First-principles data

Compound & System & Functional & Remark & Result \\
\hline
Ta((CH3)3CN)(N(CH3)2)3 adsorbed on N-terminated ε-TaN(10-11) & - & RPBE//rev-vdW-DF2 & the same calculation in rev-vdW-DF2 missed its lab check; some starts fell apart, so it may be short-lived & surface binding energy of the adsorbate, E$_{b}$ (negative if bound) -1.04 eV; formation energy relative to Ta(s), CH$_{4}$(g), NH$_{3}$(g) and H$_{2}$(g) 8.88 eV \\
reaction in which HF, acting with the H$_{3}$O⁺ cation, splits the Hf–O bond of Hf(OH)$_{3}$–OSi(OH)$_{3}$ (a cluster model of hafnium silicate) in water & 3 further explicit waters, etchant at 1 mol/L, its parts already together, a path on which the metal first binds the new group & ωB97M-V/C-PCM//B3LYP-D4 & this method missed its lab check; includes the metal's uptake of water; the metal may hold too few waters; forms with a further bridge, which can be much lower, were left out & G$_{rel}$ of the reactant complex (RC) at 25 °C, with the infinitely separated reactants set to zero -101.0 kJ/mol; ΔG of TS1 for Hf-F bond formation at 25 °C with respect to the separate reactants -74.1 kJ/mol; relative Gibbs energy of intermediate 1 (bond intact, new group other than H2O on the metal center, 25 °C, separated reactants = 0) -163.6 kJ/mol; TS2 free energy referenced to the free reactants (H-transfer step, T = 25 °C) -109.7 kJ/mol; Gibbs free energy change at 25 °C from the separated reactants to the second intermediate, with the bond intact and a new non-water ligand on the metal center -122.0 kJ/mol; free energy of the third transition state (Hf-O bond breaking) with respect to the isolated reactants at 25 °C -86.8 kJ/mol \\
clean RuAl(110) & Br atom (bonded to 2 Ru and Al of the surface) of reacted HBr (split into Br (on Al and Ru) and H (on Ru)), coverage 1.00 per nm² & r²SCAN ΔSCF on r²SCAN+rVV10 geometries & its lab check passed, but had no case like this; other products may be lower & Br 3d5/2 core-level binding energy relative to E$_{F}$ (calibrated against one experimental peak) 69.06 eV \\
the gas-phase ion-pair formation e⁻ + Sn(dmamp) → Sn⁻ + dmamp⁺ (rearranged) + e⁻ & dmamp: 1-dimethylamino-2-methyl-2-propoxo & B2GP-PLYP-D3(BJ)//ωB97X-D3(BJ) & not checked against measurements & minimum energy thermochemically required for the reaction at 0 K 7.37 eV \\